Calculated properties

With OFR2, we obtain for ReTiSe4 (rhenium titanium selenide) (Cmmm) a volume of 21.2 Å³/atom.